Calculations on the Σ11 (77-1)/(-5-57)[1-10] asymmetric tilt grain boundary in diamond-cubic C with r2SCAN (remark: not checked against measurements) yield a work of cleaving the perfect crystal on the boundary's planes of 10.45 J/m².